Simulation summary

Compound & Space group & Case & Functional & Remark & Result \\
\hline
Ta9VO25 & I-4 & W on Ta's site, site 2a at 0 0 0 & DFT-HSE06 & further charges may be stable & transition level above valence band (+1/0) 3.11 eV; transition level below conduction band (+1/0) 0.94 eV \\
Gd$_{2}$(C$_{3}$H$_{2}$O$_{6}$)$_{3}$·6H$_{2}$O(0001) slab & R32, No. 155 & 3 H termination above 3 H, 3 O and Gd & r²SCAN+rVV10 & - & cleavage energy 46.1 meV/Å²; empty surface states below conduction bottom 0.17 eV; tensile surface stress averaged over directions 0.4 N/m \\
Gd2 O7 Si2 & P2$_{1}$/c, No. 14 & - & DFT-r2SCAN & - & nearest neighbours (Si–O) 1.60 Å; nearest neighbours (Gd–O) 2.28 Å \\
Ir1 Ni1 O6 Pt1(10-12) slab & P-31c, No. 163 & half a plane of O termination above 2 O, half a plane of O and PtIr & DFT-r2SCAN & - & tensile surface stress averaged over directions 1.0 N/m \\
Ag1 As1 O6 Se1(0001) slab & P312, No. 149 & half a plane of Ag termination above 3 O, from the bulk band edges & DFT-HSE06 & - & electron affinity 3.90 eV \\
double perovskite Ca$_{3}$TeO$_{6}$ & - & Ca self-interstitial & r²SCAN with HSE06 band edges & further charges may be stable & zero phonon line (hole capture at charge 0) 3.44 eV; relaxation energy (hole capture at charge 0) 1.19 eV; mean phonon energy (hole capture at charge 0) 65 meV; lower bound on the Huang Rhys factor (hole capture at charge 0) 18.4; classical barrier to nonradiative capture (hole capture at charge 0) 1.07 eV; emission peak if radiative (hole capture at charge 0) 2.25 eV \\
Co4Al3Ge & Pmmm & (011) surface, ending in CoAl over CoAl and CoGe & DFT-r2SCAN & - & work function 4.16 eV \\
SnH2F4 & Cc & - & r²SCAN+rVV10 & - & energy above hull 44 meV/atom; cohesive energy 3.64 eV/atom; density 3.58 g/cm³; formation energy with spin-orbit coupling -1.961 eV/atom \\
Ta1.25Nb0.75O5 & C2/c & random alloy & DFT-r2SCAN & - & formation energy -3.01 eV per atom \\
Zr5Ga4 & P63/mcm & neutral Ga vacancy, site 2b at 0 0 0, Ga-rich & DFT-r2SCAN & - & unrelaxed formation energy 1.45 eV; change of net moment 0.0 μB \\
As1 Ga1 & - & N on the As site & DFT-HSE06 & shallow levels aren't counted & only stable charge 0 e \\
Ag1 Au1 S4 Y2(0001) slab & P-6m2, No. 187 & half a plane of Ag termination above S, from the bulk band edges & DFT-HSE06 & - & ionization energy 5.62 eV \\